First-principles data

tetragonal AlInAs2(001) [zincblende (100)]/tetragonal ZnP2(001) by r²SCAN+rVV10 with HSE06 band edges -> VBM of AlInAs2 relative to ZnP2 0.80 eV, CBM of AlInAs2 relative to ZnP2 0.08 eV
monoclinic Bi2O3(010)/monoclinic YTaO4(001) by r²SCAN+rVV10 with HSE06 band edges -> VBM of Bi2O3 relative to YTaO4 1.35 eV
cubic AlAs(110)/cubic GaP(110) by r²SCAN+rVV10 with dielectric-dependent hybrid r²SCAN band edges -> VBM of AlAs relative to GaP -0.03 eV
Fm-3m ZrO2(110) on Ia-3 In2O3(110) by r²SCAN+rVV10 with HSE06 band edges -> VBM of ZrO2 relative to In2O3 0.34 eV, CBM of ZrO2 relative to In2O3 2.73 eV